1. Ac$_{3}$O$_{4}$I in P4/mmm, neutral xenon interstitial defect ($\mathrm{Xe_{i}}$), supercell of 32 atoms: revPBE0 calculated largest spacing between adjacent energy levels near the Fermi level 4.511 eV, calculated energy separation between the highest filled and lowest empty states 4.511 eV
2. Sc$_{2}$CF$_{2}$ in P$\bar{3}$m1, 2D sheet, 4 ML: r2SCAN+D3(BJ) conduction band minimum below the vacuum level 3.7 eV